{"compound": "monoclinic HgN2", "space_group": "C2/m", "system": "(010) surface, thickness t = 8.7 Å", "method": "PBEsol", "surface energy [J/m2]": 0.03}
{"compound": "tetragonal InPt2Sc3", "space_group": "P4/mmm", "system": "(101) surface, thickness t = 12.6 Å", "method": "r2SCAN", "surface energy [J/m2]": 1.51}